Computed values

diamond-cubic Ge in Fd-3m, In on Ge's site next to S on Ge's site, at the measured lattice, charge 0, spin 1/2, about C3v symmetry, nucleus: Ge with 3 Ge at 2.45 Å and 1 S at 2.47 Å, with the most spin, mean of 3 alike by r2SCAN on HSE06 geometries (remark: the cell is far too small for this state; sensitive to the k-mesh; the isotropic part lacks core polarization) => a_iso(⁷³Ge) -53.8 MHz, ⁷³Ge dipolar hyperfine constant T (A∥ = a_iso + 2T) -5.66 MHz